First-principles data

| formula | symmetry | case | functional | remark | total-energy difference E − E_Cm [meV/atom] |
|---|---|---|---|---|---|
| zinc-blende Si0.5Ge0.5 | - | - | MS2 | doubtful: it includes the strain energy of another functional's geometry | 4.24 |
| wurtzite germanium carbide | P6_3mc | - | r2SCAN+rVV10 | doubtful: it includes the strain energy of another functional's geometry | -383.5 |
| 4H-carborundum | P6_3mc | started as P63mc | PBEsol | - | -268.7 |